First-principles data

With PBEsol, we obtain for Ag1 Ba2 (P31m) a density of states within about 0.4 eV of the Fermi level of 1.145 states/eV per atom.